compound & space group & method & result \\
\hline
Na2HgMnCl6 & P21/c & r2SCAN+U & nearest-neighbour Mn–Cl distance 2.51 Å; nearest-neighbour Hg–Cl distance 2.64 Å; nearest-neighbour Na–Cl distance 2.79 Å \\
Ca4PtAu2 & R-3m & r2SCAN & nearest-neighbour Ca–Au distance 3.03 Å; nearest-neighbour Ca–Pt distance 3.04 Å \\
Ba2BiTaS6 & C2/m & r2SCAN+rVV10 & nearest-neighbour Ta–S distance 2.44 Å; nearest-neighbour Bi–S distance 2.74 Å; nearest-neighbour Ba–S distance 3.11 Å \\
K3SrPu2O9 & Cm & r2SCAN & nearest-neighbour Pu–O distance 1.91 Å; nearest-neighbour Sr–O distance 2.38 Å; nearest-neighbour K–O distance 2.81 Å \\
Rb6Pd3Br4Cl8 & Amm2 & r2SCAN+rVV10 & nearest-neighbour Pd–Cl distance 2.32 Å; nearest-neighbour Pd–Br distance 2.44 Å; nearest-neighbour Rb–Cl distance 3.31 Å \\
LaTi2Co2 & I4/mmm & r2SCAN & Co–Co nearest-neighbor distance 2.43 Å; nearest-neighbour Ti–Co distance 2.46 Å; nearest-neighbour La–Co distance 3.20 Å \\
Zr5Hg3 & P4/mmm & r2SCAN & nearest-neighbour Zr–Hg distance 3.07 Å \\
Sr2AgAu3Al4 & P-4m2 & r2SCAN & nearest-neighbour Au–Al distance 2.59 Å; nearest-neighbour Ag–Al distance 2.62 Å; nearest-neighbour Sr–Au distance 3.42 Å \\
MnRhGa2 & P4/mmm & r2SCAN & nearest-neighbour Mn–Ga distance 2.68 Å; nearest-neighbour Rh–Ga distance 2.68 Å \\
Sc4InGeC2 & P-6m2 & r2SCAN & nearest-neighbour Sc–C distance 2.28 Å; nearest-neighbour Sc–Ge distance 2.96 Å; nearest-neighbour Sc–In distance 3.25 Å \\
NdSbOSe2 & P4/nmm & r2SCAN+rVV10 & nearest-neighbour Nd–O distance 2.34 Å; nearest-neighbour Sb–Se distance 2.54 Å \\
InSAt & P21/c & r2SCAN+rVV10 & nearest-neighbour In–S distance 2.49 Å; nearest-neighbour In–At distance 2.78 Å \\
ZrGe2F8 & C2/m & r2SCAN+rVV10 & nearest-neighbour Ge–F distance 1.83 Å; nearest-neighbour Zr–F distance 2.01 Å \\
Sc2CoCuIn4 & Amm2 & r2SCAN & nearest-neighbour Co–In distance 2.62 Å; nearest-neighbour Cu–In distance 2.64 Å; nearest-neighbour Sc–Co distance 2.79 Å; nearest-neighbour Sc–Cu distance 2.87 Å \\
KTl2PuF6 & P-1 & r2SCAN+U & nearest-neighbour Pu–F distance 2.26 Å; nearest-neighbour K–F distance 2.59 Å; nearest-neighbour Tl–F distance 2.69 Å \\
Nb5GaGe2 & I4/mcm & r2SCAN & Ge–Ge nearest-neighbor distance 2.54 Å; nearest-neighbour Nb–Ge distance 2.61 Å; nearest-neighbour Nb–Ga distance 2.77 Å \\
Sn2PTe & R-3m & r2SCAN+rVV10 & nearest-neighbour Sn–P distance 2.82 Å; nearest-neighbour Sn–Te distance 3.11 Å \\
C17H8F3N5 & P-1 & r2SCAN+rVV10 & nearest-neighbour C–H distance 1.08 Å; nearest-neighbour C–N distance 1.16 Å; N–N nearest-neighbor distance 1.33 Å; nearest-neighbour C–F distance 1.34 Å; C–C nearest-neighbor distance 1.36 Å \\
C24H32Cl2N8O2Pt & P-1 & r2SCAN+rVV10 & nearest-neighbour N–H distance 1.01 Å; nearest-neighbour H–C distance 1.08 Å; nearest-neighbour N–C distance 1.28 Å; nearest-neighbour C–O distance 1.34 Å; C–C nearest-neighbor distance 1.39 Å; nearest-neighbour N–Pt distance 2.01 Å \\
MgBr2·4H2O & P21/c & r2SCAN+rVV10 & nearest-neighbour O–H distance 0.97 Å; nearest-neighbour Mg–O distance 2.03 Å; nearest-neighbour H–Br distance 2.32 Å \\
Li2AgIrCl8 & P-1 & r2SCAN & nearest-neighbour Ir–Cl distance 2.31 Å; nearest-neighbour Ag–Cl distance 2.39 Å; nearest-neighbour Li–Cl distance 2.45 Å \\
Ru2GeP & P21/c & r2SCAN & nearest-neighbour Ru–P distance 2.37 Å; nearest-neighbour Ru–Ge distance 2.49 Å \\
V3GaC & Cmcm & r2SCAN & nearest-neighbour V–C distance 2.00 Å; nearest-neighbour V–Ga distance 2.57 Å \\
Ce3Ru2In3 & C2/m & r2SCAN & nearest-neighbour Ce–Ru distance 2.24 Å; nearest-neighbour Ru–In distance 2.77 Å; In–In nearest-neighbor distance 3.24 Å; nearest-neighbour Ce–In distance 3.28 Å \\
K2CaSnTe4 & I-42m & r2SCAN+rVV10 & nearest-neighbour Sn–Te distance 2.78 Å; nearest-neighbour Ca–Te distance 3.10 Å; nearest-neighbour K–Te distance 3.54 Å \\
spinel Li2NiMn3O8 & - & r2SCAN+U & nearest-neighbour Mn–O distance 1.88 Å; nearest-neighbour Li–O distance 1.95 Å; nearest-neighbour Ni–O distance 2.06 Å \\
TlIrTeO6 & Imma & r2SCAN & nearest-neighbour Ir–O distance 1.90 Å; nearest-neighbour Te–O distance 1.92 Å; nearest-neighbour Tl–O distance 3.01 Å \\
MnPo2O6 & P21/c & r2SCAN+U & nearest-neighbour Mn–O distance 1.89 Å; nearest-neighbour Po–O distance 2.04 Å \\
Hf3Ni & Cmcm & r2SCAN & nearest-neighbour Hf–Ni distance 2.59 Å \\
CrTiVS4 & Cm & r2SCAN & nearest-neighbour Cr–S distance 2.38 Å; nearest-neighbour Ti–S distance 2.40 Å; nearest-neighbour V–S distance 2.43 Å \\
AgHP2O6 & C2/c & r2SCAN+rVV10 & nearest-neighbour H–O distance 1.19 Å; nearest-neighbour P–O distance 1.47 Å; nearest-neighbour Ag–O distance 2.18 Å \\
KHg2InSe4 & I222 & r2SCAN+rVV10 & nearest-neighbour Hg–Se distance 2.48 Å; nearest-neighbour In–Se distance 2.60 Å; nearest-neighbour K–Se distance 3.51 Å \\